DFT results

Formula; Theory; Result
oxygen on Ti(0001); r2SCAN (our DFT code, free layers: 2, layers: 4); "O adsorption energy at 1/4 ML -6.38 eV; O adsorption energy from 1/4 to 1/2 ML -6.06 eV; change in work function at 1/4 ML -0.32 eV; upright O vibration at 1/4 ML 475 cm⁻¹"
antimony dopant replacing germanium at site 3 of atomic plane 5 (coordinated by 2 Ge and 2 Si) at the interface between Si0.5Ge0.5 and amorphous Ti0.50(Si,Ge)0.50, sample 2; r2SCAN (VASP, relaxed, force limit: 0.015, spin orbit: False); "segregation energy from the bulk -0.256 eV; shift of the electron barrier -0.665 eV; volume added by the dopant 9.55 Å³"
W Σ9(114) grain boundary with C at interstitial site 1 (2× supercell); r2SCAN (our DFT code, relaxing); "segregation energy per defect -3.05 eV; boundary energy 1.50 J/m²; excess volume 0.383 Å"
O/Re(1 ML)/Pd(111) (ε = -4%); PET-MAD (a learned potential); "O adsorption energy at 1/4 ML -4.13 eV; O adsorption energy from 1/4 to 1/2 ML -4.02 eV; O adsorption energy from 1/2 to 1 ML -3.74 eV; upright O vibration at 1/4 ML 559 cm⁻¹"
sulfur impurity occupying silicon site 1 in plane 2, surrounded by 4 Si, at an amorphous Ti0.33Si0.67 contact on silicon (sample 1); r2SCAN (VASP, relaxed); "segregation energy from the bulk -1.36 eV; shift of the electron barrier -0.403 eV; volume added by the dopant 1.37 Å³"
O/Pd(111) (ε = +4%); HSE06 (VASP, free layers: 2, layers: 4); "O adsorption energy at 1/4 ML -1.41 eV; O adsorption energy from 1/4 to 1/2 ML -0.797 eV; change in work function at 1/4 ML 0.72 eV"
interstitial As in the amorphous film of an a-Ti0.50Ge0.50/Ge contact (site 1, 3 Ti and 5 Ge neighbors, sample 1); PET-MAD (a learned potential, unrelaxed); segregation energy from the bulk 0.26 eV
O_ads on Ru(0001) (O2 dose 10 L, dosing temperature 450 K); PET-MAD (a learned potential); "adsorption energy of the last O atoms -2.48 eV; mean O adsorption energy -3.28 eV"
Sn for Si in plane 2 (site 1, with 1 Ge and 3 Si as neighbours) at a contact of amorphous Ti0.50(Si,Ge)0.50 on Si0.5Ge0.5, sample 13; r2SCAN (VASP, relaxed, force limit: 0.01, spin orbit: False); "segregation energy from the bulk 0.0358 eV; shift of the electron barrier 0.00728 eV; volume added by the dopant 7.21 Å³"
C hopping along O-Si⁴⁺-O at a Si(001)/SiO2 interface, model B (around 30: Si-O-Si 153° and 157°) at +4.0% strain; PET-MAD (a learned potential); "formation energy relative to the atom in crystalline Si 3.59 eV; energy change in the hop 0.172 eV"
O2 on O(3/4 ML)/Rh(1 ML)/Pt(111); the mean of r2SCAN and BEEF-vdW; "O2 dissociation barrier 0.48 eV; O2 dissociative adsorption energy -2.91 eV; work function before O2 arrives 6.63 eV"
oxygen on Zr(0001), after 10 L of O2 at 450 K; kinetic Monte Carlo on the mean of r2SCAN and BEEF-vdW; oxygen coverage 0.51 ML
P dopant occupying Si site 1 in plane 1 of an amorphous Pt0.50Si0.50 contact to Si (2 Pt and 2 Si nearest neighbors, sample 2); HSE06 + SOC; "segregation energy from the bulk -0.973 eV; shift of the electron barrier -0.136 eV"
P hopping along O-Si⁴⁺-O in amorphous SiO2, model A (around 129: Si-O-Si 156° and 124°); PET-MAD (a learned potential); "formation energy relative to the atom in crystalline Si 4.25 eV; energy change in the hop -0.270 eV"
a Σ5(310) grain boundary in Co with B in hole 1 and S for its tight atom; PET-OMATPES (a learned potential); "segregation energy per defect -1.67 eV; boundary energy -1.29 J/m²; excess volume 0.785 Å"
Σ = 9 (221) coincidence site lattice boundary in pure iridium; PET-MAD (a learned potential); "boundary energy 1.17 J/m²; excess volume 0.290 Å"